Simulation summary

formula; symmetry; method; remark; ΔHf [eV per atom]
Zn3In2Se6; R3, rhombohedral; AM05; doubtful: it includes the strain energy of another functional's geometry; -0.58
Sr8Ag; I4/mmm, tetragonal; r2SCAN+D4; -; 0.04